MgHgS2 [P-4m2]
functional: r²SCAN
m*_DOS (electrons): 0.19 m_0
effective density of states in the conduction band at 300 K: 2.1e+18 per cm³
energy of the next conduction band above the lowest one: 2.63 eV
effective mass (holes): 1.0 m_0
hole DOS effective mass: 1.8 m_0
effective density of states in the valence band at 300 K: 6.1e+19 per cm³

FeGeOS [P212121, #19]
functional: HSE
calculated bandgap: 2.25 eV